First-principles data

When Ti4N4SO (space group Cm) is calculated with DFT (r2SCAN) (remark: doubtful: it includes the strain energy of another functional's geometry), the alloy formation enthalpy from the Cmc21 parent compounds Ti2N2O and Ti2N2S is 1.452 meV/atom.